First-principles data

When Y3AuAg2 (P-3m1) is calculated with PBEsol, the bulk modulus is 83 GPa.